At the r²SCAN level, Ca$_3$Ag$_3$AsP$_2$ (P$\bar{6}$2m, hexagonal) (remark: metallic, and in good metals electrons carry most of the heat) shows a bulk over shear modulus of 1.63, a longitudinal sound speed of 4.96 km/s, a transverse sound speed of 2.89 km/s, a mean sound speed of 3.20 km/s, a Debye temperature of 349 K and a minimum lattice thermal conductivity of 0.80 W/(m K).
At the r²SCAN level, Sr4Rh2TiO9 (P321) shows an elastic constant (C11) of 186 GPa, an elastic constant (C12) of 70.8 GPa, an elastic constant (C13) of 72.3 GPa, an elastic constant (C33) of 257 GPa, an elastic constant (C44) of 47.9 GPa and an elastic constant (C14) of 6.9 GPa.
At the r2SCAN+U level, KLiNp2Cl8 (P-1) shows a formation energy of -2.28 eV per atom.
At the r2SCAN shifted to the HSE06 gap level, bismuth zinc oxyborate (Pba2) shows a refractive index at long wavelengths of 2.04, an electronic permittivity of 4.16, a refractive index at 589 nm of 2.09, a birefringence at long wavelengths of 0.039, a birefringence at 589 nm of 0.043 and a Abbe number of 29.